First-principles data

Q: What does PET-OMat-S (machine-learned potential) give for HfZr2MoC4 [C2/m]?
A: The lowest Γ-point phonon frequency excluding acoustic modes (imaginary reported as negative) is 113.8 1/cm.

Q: What does PET-OMat-S (machine-learned potential) give for Sc6AgTe2 [P-62m]?
A: The lowest Γ-point phonon frequency excluding acoustic modes (imaginary reported as negative) is 74.41 1/cm.

Task: estimate the PET-OMAD-S (machine-learned potential) result for cubic ZrAuZn₂ [#225].
Answer: lowest Γ-point phonon frequency excluding acoustic modes (imaginary reported as negative) 99.88 1/cm

Task: estimate the rVV10 result for trigonal Fe₂Te [#164].
Answer: lowest Γ-point phonon frequency excluding acoustic modes (imaginary reported as negative) 74.55 1/cm

Task: estimate the PET-MAD-S 1.6 (machine-learned potential) result for hexagonal Mo₂GaB [#194].
Answer: lowest Γ-point phonon frequency excluding acoustic modes (imaginary reported as negative) 91.29 1/cm

Task: estimate the PET-OMat-S (machine-learned potential) result for trigonal AuSnBi [#156].
Answer: lowest Γ-point phonon frequency excluding acoustic modes (imaginary reported as negative) 74.20 1/cm

Q: What does PET-OMat-S (machine-learned potential) give for tetragonal YRh₂Zn₄ [#136]?
A: The lowest Γ-point phonon frequency excluding acoustic modes (imaginary reported as negative) is 36.90 1/cm.

Task: estimate the DFT (PBEsol) result for monoclinic Sr₅N₂S₂ [#12].
Answer: lowest Γ-point phonon frequency excluding acoustic modes (imaginary reported as negative) 65.39 1/cm

Q: What does DFT (PBEsol) give for tetragonal V₈Sn [#139]?
A: The lowest Γ-point phonon frequency excluding acoustic modes (imaginary reported as negative) is 113.9 1/cm.

Q: What does PET-OMat-S (machine-learned potential) give for monoclinic Ba₃In₂Ge₄ [#12]?
A: The lowest Γ-point phonon frequency excluding acoustic modes (imaginary reported as negative) is 50.81 1/cm.

Task: estimate the EAM (force field) result for orthorhombic FeCo₄Pt₅ [#47].
Answer: lowest Γ-point phonon frequency excluding acoustic modes (imaginary reported as negative) 39.91 1/cm

Task: estimate the DFT (PBEsol) result for cubic YZrZn₂ [#225].
Answer: lowest Γ-point phonon frequency excluding acoustic modes (imaginary reported as negative) 127.2 1/cm

Task: estimate the SevenNet-l3i5 (machine-learned potential) result for Mg4IrRh3 [R-3m].
Answer: lowest Γ-point phonon frequency excluding acoustic modes (imaginary reported as negative) 79.80 1/cm

Q: What does DFT (PBEsol) give for Sr2InReO6 [P21/c]?
A: The lowest Γ-point phonon frequency excluding acoustic modes (imaginary reported as negative) is 83.36 1/cm.

Task: estimate the DFT (PBEsol) result for orthorhombic RbNa₂Bi [#59].
Answer: lowest Γ-point phonon frequency excluding acoustic modes (imaginary reported as negative) 39.02 1/cm

Task: estimate the DFT (PBEsol) result for tetragonal FeRhNi₂ [#139].
Answer: lowest Γ-point phonon frequency excluding acoustic modes (imaginary reported as negative) 186.8 1/cm

Q: What does PET-OMat-S (machine-learned potential) give for orthorhombic Pd₆NiIn₅ [#71]?
A: The lowest Γ-point phonon frequency excluding acoustic modes (imaginary reported as negative) is 56.44 1/cm.

Task: estimate the DFT (PBEsol) result for tetragonal MnCo₄Al₅ [#123].
Answer: lowest Γ-point phonon frequency excluding acoustic modes (imaginary reported as negative) 108.9 1/cm

Task: estimate the SevenNet-0 (machine-learned potential) result for orthorhombic Hf₂Zr₃Rh₃ [#71] (remark: doubtful: it relaxed to a cell whose proportions differ from the given one's by over 8%).
Answer: lowest Γ-point phonon frequency excluding acoustic modes (imaginary reported as negative) -26.24 1/cm

Q: What does DFT (PBEsol) give for monoclinic Pd₅S₂ [#15]?
A: The lowest Γ-point phonon frequency excluding acoustic modes (imaginary reported as negative) is 59.83 1/cm.

Task: estimate the DFT (PBEsol) result for cubic Mn₂IrSi [#216].
Answer: lowest Γ-point phonon frequency excluding acoustic modes (imaginary reported as negative) 203.2 1/cm

Q: What does PET-OMat-S (machine-learned potential) give for monoclinic K₂CaBr₄ [#12]?
A: The lowest Γ-point phonon frequency excluding acoustic modes (imaginary reported as negative) is 40.85 1/cm.

Q: What does PET-OMat-S (machine-learned potential) give for LaScNi2Si2 [P-3m1]?
A: The lowest Γ-point phonon frequency excluding acoustic modes (imaginary reported as negative) is 96.84 1/cm.

Task: estimate the PET-OMat-S (machine-learned potential) result for monoclinic Fe₂PtNi₄ [#8].
Answer: lowest Γ-point phonon frequency excluding acoustic modes (imaginary reported as negative) 102.5 1/cm

Q: What does DFT (PBEsol) give for monoclinic La₅Ga₂ [#15]?
A: The lowest Γ-point phonon frequency excluding acoustic modes (imaginary reported as negative) is 17.11 1/cm.

Q: What does PET-OMAD-S (machine-learned potential) give for tetragonal YSc₄Pd₅ [#123]?
A: The lowest Γ-point phonon frequency excluding acoustic modes (imaginary reported as negative) is 44.85 1/cm.

Task: estimate the DFT (PBEsol) result for PdCrO4 [I41md].
Answer: lowest Γ-point phonon frequency excluding acoustic modes (imaginary reported as negative) 65.31 1/cm

Q: What does MACE-MPA-0 (machine-learned potential) give for orthorhombic Ti₂Zn₅Si [#55]?
A: The lowest Γ-point phonon frequency excluding acoustic modes (imaginary reported as negative) is 70.35 1/cm.

Q: What does MACE-MPA-0 (machine-learned potential) give for Cu7GaSi2 [I4/mmm]?
A: The lowest Γ-point phonon frequency excluding acoustic modes (imaginary reported as negative) is 60.02 1/cm.

Q: What does DFT (PBEsol) give for hexagonal Ca₆AuSb₂ [#189]?
A: The lowest Γ-point phonon frequency excluding acoustic modes (imaginary reported as negative) is 63.87 1/cm.

Q: What does PET-OMAD-S (machine-learned potential) give for monoclinic Pb₃Sn₂Se₂Te₃ [#12]?
A: The lowest Γ-point phonon frequency excluding acoustic modes (imaginary reported as negative) is 33.83 1/cm.

Q: What does MACE-MPA-0 (machine-learned potential) give for tetragonal Sr₂TaO₄ [#139]?
A: The lowest Γ-point phonon frequency excluding acoustic modes (imaginary reported as negative) is 73.71 1/cm.